We ran r²SCAN+rVV10 on the etch step (*Si)2SiF2 + HCl(g) → (*Si)SiClF2 + *SiH (HCl breaking the Si-Si back bond; once the site has reacted with 1 F2) on Si(100)-(2×1), with one F on each dimer atom (1.18 nm² cell) (remark: its k-points omit Γ, so the gap may be too wide) and found that its slab HOMO energy vs. vacuum before the reaction step is -6.76 eV and its lowest unoccupied orbital energy of the initial slab on the absolute vacuum scale is -5.31 eV.

We ran GGA-PBEsol on the step along [011] on the (100) surface of Rh (Fm-3m) (unreconstructed, one layer high, from the vicinal (11 -1 1) surface with terraces 14.7 Å wide, for the Rh atom with 7 neighbours within 3.20 Å) and found that its displacement u_⊥ from the bulk lattice site (normal to the vicinal plane, positive outwards) is -0.14 Å, its average change from bulk in the lengths of bonds to neighboring atoms is -1.9 % and its centre of the occupied d band (ε_d − E_F) is -2.30 eV.

When the reaction Zn(C2H5)* + F* + C2H6(g) → Zn(C2H5)2* + HF(g) at a top Zn atom (originally bonded to 4 F and 1 O) on (10-10) surface of fluorinated wurtzite-type ZnO, 11.9 F atoms/nm² (1.34 nm² cell) is calculated with ωB97M-V//r²SCAN+rVV10 (remark: not checked against measurements; a state may be metastable; the surface is metastable, as it has a lower form), the reaction energy for uptake of the ligand is 1.73 eV.

We ran HSE06 ΔSCF on an O atom (bonded to 2 Al at 1.70 Å with an angle of 136°; 3.6 Å into the amorphous Al2O3 from the interface) in a stack of Al2O3/Si(001) (remark: atoms' shifts narrowly missed their lab check; one small model of the interface) and found that its O 1s core-electron binding energy shift (ΔCEBE), with the a-Al2O3 interior average set to zero is -1.60 eV.

We ran GGA-PBEsol on Cl at the Σ11 (332)[1-10] STGB in fcc Cu (0.83 solute atoms per nm²) (remark: the same calculation in r2SCAN missed its lab check) and found that its segregation energy at the most stable site, relative to the most stable site in bulk Cu (negative = bound) is -0.84 eV.

When an O atom (bonded to 4 In; to 3 In without the defect; 3.99 Å from the defect) at interstitial H (charge -1; as H on metal; nearest metals In at 1.8 Å, In at 2.1 Å, Ga at 2.9 Å, In at 3.0 Å and Ga at 3.4 Å) in non-crystalline In–Ga–Zn oxide with [In]:[Ga]:[Zn] = 2:3:1 is calculated with r²SCAN (remark: not checked against measurements; a learned potential made the glass; usually not the lowest form at this charge; without the cell's charged background, about 0.2 eV higher per unit of positive charge; with the core hole its sign may differ), the initial-state O 1s core-level binding energy shift relative to the O average in the defect-free film is -0.69 eV and the initial-state oxygen 1s core-electron binding energy minus that of the same atom without the defect is -0.51 eV.

We ran r²SCAN+rVV10 on an M-phase (P21/c) ZrO2 (011) film with 4 layers of metal ions and vacuum on both sides (bare) (remark: not checked against measurements) and found that its avg. bond length (cation layer no. 1 from the surface, top/bottom avg.) is 2.077 Å and its avg. bond length (cation layer no. 2 from the surface, top/bottom avg.) is 2.134 Å.

We ran PBEsol + Landauer transport on interstitial O solute at an asymmetric Σ23 40.5° grain boundary in bcc Mo with (5 -14 3)/(-5 -13 6) boundary planes (site ranked 2 of 86 from the most stable by a learned potential, 0.66 solute atoms per nm²) (remark: the same calculation in r2SCAN missed its lab check on pure metals' clean boundaries) and found that its change in specific resistance relative to the clean grain boundary is 0.047 fΩ m², its resistance–area product (RA) is 0.938 fΩ m², its mean electron reflectance with the (5 -14 3) grain as the incident side is 54.4 %, its mean electron reflectance with the (-5 -13 6) grain as the incident side is 53.8 % and its ballistic Landauer conductance per unit area is 0.5765 ×10¹⁵ S/m².

When an undercoordinated In with one dangling bond, two bonds to P and one to O near the interface of HfO2-capped, In-terminated InP(001) (0.9 Å into the InP from interface 2, the lower cation-terminated (001) face of InP against HfO2, total charge 0, reaction: In• + H2 → In-H + H) is calculated with HISS + transition-state theory with a kT/h prefactor (remark: one path at one site in one model; the dangling bond's spin starts on another atom; the released atom ends up bonded, not free; not checked against measurements), the log10 of the forward rate constant (s⁻¹) from the ZPE-corrected barrier at 125 °C is -10.0, the log10 of the forward rate constant (s⁻¹) from the ZPE-corrected barrier at 400 °C is -0.4, the zero-point-corrected log10 of the reverse reaction rate in s⁻¹ at 125 °C is 4.0 and the zero-point-corrected log10 of the reverse reaction rate in s⁻¹ at 400 °C is 7.8.

We ran RPBE + transition-state theory with r²SCAN vibrations on Ru on Si's site paired with one Si vacancy in RuSi (Pm-3m) (remark: the same calculation in r2SCAN missed its lab check on diffusion in compounds; uses lower magnetic states in which it wasn't relaxed) and found that its lg D of the migrating defect, D in cm² s⁻¹, 300 °C is -17.1.

We ran transition-state theory on rev-vdW-DF2//r²SCAN+rVV10 on the reaction Hf(OiPr)4 → C12H27HfO4* + H* (by C-H scission; Hf(OiPr)4 = tetraisopropoxohafnium) at a full inhibitor layer of butanethiol (bound by BuSH → C4H9* + S* + ½ H2; 2.7 per nm²), less one molecule per cell, on clean W(110) (1.48 nm² cell, gas at 10 Pa) (remark: not checked against measurements; a higher saddle may lie on the way; an unconfirmed saddle; the inhibitors move aside, over an unknown barrier; with estimated vibrations) and found that its activation energy of the reaction from the adsorbed state, from the local Arrhenius slope at 250 °C is 1.10 eV, its log10[k(250 °C)/s⁻¹] for the adsorbed precursor state reacting is 1.8 and its log10 γ (γ = reaction probability per collision) at 250 °C is -3.8.

We ran r²SCAN+rVV10//rev-vdW-DF2 on *CH3CHCO → *CH2CHCO + *H over Co(0001) (remark: the same calculation in rev-vdW-DF2 missed its lab check) and found that its forward barrier E_a,fwd, referenced to the adsorbed reactant is 0.56 eV and its energy of the activated complex relative to the reactant in the gas phase is -1.10 eV.

We ran PBE0-D3(BJ)//ωB97X-D3(BJ) on the gas-phase dissociation Si(SiH3)Cl2 → Si(SiH3)Cl + Cl (remark: not checked against measurements) and found that its bond cleavage energy at 0 K is 3.73 eV.

We ran ωB97M-V//ωB97X-D3(BJ) on gaseous WCl5(NEtMe) (name: pentachloro(ethylmethylamido)tungsten) (remark: the ion is at best metastable) and found that its energy change on structural relaxation of the cation after vertical ionization is -0.92 eV.

We ran r²SCAN ΔSCF on r²SCAN+rVV10 geometries on a surface Ga atom (bonded to 4 O; 1.7 Å below the adsorbate-free surface's top heavy atom; one of 2 alike) beside the adsorbed product of the step O-H* + O-Mg(C5H5)* → (O)2Mg* + CpH (earlier: MgCp2 binds at O-H and loses Cp as CpH) on amorphous InGaZnO4 with 6.9 OH per nm² (coverage 0.86 per nm²) (remark: its lab check passed, but had no case like this; one small patch, and a learned potential made the glass; the surface is metastable, as it has a lower form; its calibration, in a metal, may not carry over; the product may have lower forms) and found that its Ga 2p3/2 core ionization energy (relative to the vacuum level of the surface with no adsorbate, calibrated using one experimental peak) is 1121.59 eV.

We ran r²SCAN on the Al–vacancy pair moving on the Ni sublattice in MnP-type NiSi (Pnma) (path: the lowest for long-range travel along one line) (remark: a rival form or path lies close; not checked against measurements) and found that its activation volume for migration (positive when the barrier increases with pressure) is 6.8 Å³, its slope of migration energy vs. tensile biaxial strain in the (001) plane is -156 meV/% and its strain derivative of the migration barrier for uniaxial stress along [100] (tensile strain positive) is -93 meV/%.

We ran r²SCAN+rVV10 on NH2/NH-bearing a-Si3N4 + 3.4 HF(ads)/nm² in a rearranged geometry (1.16 nm² cell) (remark: a rebuilt layer, which a real surface needn't reach; from a provisional projection; one patch of a glass that a learned potential made) and found that its mean H-N ICOHP for added H bonded to 1 N is -8.99 eV and its avg. H-N bond order from ICOBI, added H on 1 N is 0.85.

We ran RPBE + Boltzmann transport on V3B4 (Immm) (remark: the same calculation in r2SCAN missed its lab check) and found that its electron-phonon resistivity at 673 K along [100] is 26.3 μΩ cm, its phonon-limited electrical resistivity along b at 673 K is 35.1 μΩ cm, its electrical resistivity due to phonon scattering at 673 K, current along c is 32.8 μΩ cm and its phonon-limited electrical resistivity at 673 K, averaged over directions is 30.9 μΩ cm.

We ran PBEsol ΔSCF on r²SCAN+rVV10 geometries on a C atom (bonded to 2 H and 2 C) of intact adsorbed EtCOOH on hydroxylated monoclinic HfO2(-111), with 2.3 terminal OH and 2.3 bridging OH per nm² (coverage 0.76 per nm²) (remark: not checked against measurements; at best metastable, as a reacted form is lower) and found that its core-level C 1s binding-energy shift (relative to C bonded to 2 H and 2 C in gaseous EtCOOH) is -0.69 eV.

When gas-phase AlH⁺ production via e⁻ + AlH(NCO) → AlH⁺ + NCO + 2e⁻ is calculated with PBE0-D3(BJ)//ωB97X-D3(BJ) (remark: not checked against measurements), the minimum energy thermochemically required for the reaction at 0 K is 12.04 eV.

We ran HSE06 on r²SCAN geometries on a Zn atom (bonded to 4 O; 2.80 Å from the defect) at interstitial H (charge -1; as a hydroxyl; nearest metals Ga at 2.3 Å, Zn at 2.5 Å, Zn at 2.8 Å, Zn at 2.9 Å and Zn at 3.0 Å) in amorphous Ga-Zn-O with Ga:Zn = 1:1 (remark: such values missed their lab check; a learned potential made the glass; metals trap two of the electrons, and in HSE06 such forms are almost never as stable as charge +1; includes a lasting rearrangement of the glass) and found that its nuclear quadrupole coupling constant C_Q of ⁶⁷Zn is 22.4 MHz.

When the reaction Pt(PF3)4(g) → Pt(s) + 4 PF3(g) is calculated with r²SCAN+rVV10//rev-vdW-DF2 (remark: this method missed its lab check, putting depositions too far uphill), the reaction energy (electronic) is 2.51 eV, the reaction Gibbs energy at 200 °C with all gaseous species at partial pressures of 1 bar is -0.03 eV, the reaction Gibbs energy at 300 °C with all gaseous species at partial pressures of 1 bar is -0.50 eV and the reaction Gibbs energy at 400 °C with all gaseous species at partial pressures of 1 bar is -0.97 eV.

When gaseous AlCl(NiPr2)⁺ (singlet, cation of: chloro(diisopropylamido)aluminium) is calculated with ωB97X-D3(BJ), the zero-point energy is 5.375 eV.

When a surface O atom (bonded to 2 Ta, and to Hf of the adsorbate; 1.9 Å below the adsorbate-free surface's top heavy atom) beside the adsorbed product of the step O-HfCl3* + H2O → O-HfCl2(OH)* + HCl (earlier: HfCl4 binds at O-H and loses Cl as HCl) on OH-terminated amorphous Ta2O5 (4.7 OH nm⁻²) (coverage 0.79 per nm²) is calculated with r²SCAN ΔSCF on r²SCAN+rVV10 geometries (remark: its lab check passed, but had no case like this; one small patch, and a learned potential made the glass; the surface is metastable, as it has a lower form; the product may have lower forms), the O 1s core ionization energy (relative to the vacuum level of the surface with no adsorbate, calibrated using one experimental peak) is 535.31 eV, the binding energy offset of the oxygen 1s photoemission peak from the substrate's own peak is 0.08 eV, the initial-state contribution to the O 1s core-level shift relative to the substrate peak is -0.13 eV and the final-state (screening) contribution to the O 1s binding energy shift from the substrate line is 0.21 eV.